Computed values

Formula & Space group & Theory & Result \\
\hline
orthorhombic MgNiGeO₄ & Imma & r2SCAN+U & average vibrational frequency of the magnesium atoms 353 cm-1; average vibrational frequency of the nickel atoms 237 cm-1; average vibrational frequency of the germanium atoms 298 cm-1; average vibrational frequency of the oxygen atoms 488 cm-1 \\
C38-type MnAlGe & - & r2SCAN & average vibrational frequency of the manganese atoms 213 cm-1; average vibrational frequency of the aluminum atoms 261 cm-1; average vibrational frequency of the germanium atoms 175 cm-1 \\
Cd(H2PO4)2·2H2O & P21/c & r2SCAN+rVV10 & average vibrational frequency of the cadmium atoms 121 cm-1; average vibrational frequency of the hydrogen atoms 1638 cm-1; average vibrational frequency of the phosphorus atoms 630 cm-1; average vibrational frequency of the oxygen atoms 486 cm-1 \\
rock-salt CaSe & Fm-3m & r2SCAN+rVV10 & average vibrational frequency of the calcium atoms 179 cm-1; average vibrational frequency of the selenium atoms 131 cm-1 \\